DFT results

the CoCl2 adsorbate on the silicon-terminated (111) face of CoSi2 already covered by 16.1 additional silicon atoms per square nanometer (slab cell with a surface area of 1.12 nm²) was studied in rev-vdW-DF2 (remark: this method missed its lab check on clean surfaces; it may split as it lands), where its adsorption energy E_ads (negative = bound) equals -3.43 eV and its coverage-induced change in adsorption energy from the clean surface (positive if weaker) equals 0.12 eV.